Simulation summary

[optB88-vdW//rev-vdW-DF2] HCOO adsorbed on the (0001) surface of Ru precovered with 3.1 Me-amd per nm², 1.59 nm² cell, Me-amd: N,N'-dimethylacetamidinate (remark: the same calculation in rev-vdW-DF2 missed its lab check on clean surfaces; the clean surface's cell may differ in width): shift in adsorption energy vs. the clean surface (positive if weaker) = 0.36 eV
[rev-vdW-DF2] CH3 adsorbed on Mo(110) precovered with 1.7 C6H6 per nm², 1.75 nm² cell (remark: this method missed its lab check on clean surfaces; the clean surface's cell may differ in width): shift in adsorption energy vs. the clean surface (positive if weaker) = 0.08 eV